Within HSE12s, Au2ZnGa2 (space group P-3m1) is found to have a volume of 18.0 Å³ per atom.